DFT results

RuCo11 [Pmm2], -3% biaxial strain in the (001) plane | PW91 | magnetic moment 1.3 μB per atom
monoclinic Bi2OsFeI2 [P2/m, no. 10], (100) plane strained biaxially by -1.5% | PBEsol | longest distance from Fe to its first shell of neighbours 2.647 Å | strain normal to the (100) plane 1.357 %
monoclinic In8N5Sb3 [Pm, no. 6] | PET-MAD-S 1.6 (machine-learned potential) | formation energy 0.1 eV per atom
ZrTaW2N4 [P2/m], at 2.5 GPa | r2SCAN | volume 11 Å³ per atom
monoclinic Zn4MgO5 [Cm, no. 8] | rigid-ion Morse (force field) | shear modulus (Hill average) 36.29 GPa | Young's modulus (Hill average) 100.5 GPa
trigonal Zn3CdMg2O6 [P3m1, no. 156], (11-20) plane strained biaxially by +1.2% | PET-OMat-S (machine-learned potential) | energy relative to the unstrained cell 2.418 meV/atom | mean in-plane stress, positive in tension 3.101 GPa
ScSbSe2Te, sheet, +1% biaxial strain in its plane | MACE-MPA-0 (machine-learned potential) | lowest optical phonon at the zone centre (negative if imaginary) 52.67 cm⁻¹
CuAu-I GaAlAs2 | r2SCAN+D4 | calculated smallest direct gap 1.599 eV